{"compound": "amorphous phase of In-Ga-Zn-O with 4:2:3 cation stoichiometry", "system": "In atom (bonded to 6 O; 3.85 Å from the defect) at an O vacancy (charge +2; the missing O was bonded to 3 In and 1 Ga; nearest metals In at 2.0 Å, In at 2.4 Å, In at 2.7 Å, Ga at 2.9 Å and In at 3.2 Å)", "method": "LAK on r2SCAN geometries", "remark": "such values missed their lab check, which had only other elements; a learned potential made the glass", "¹¹⁵In quadrupolar coupling constant C_Q [MHz]": -157}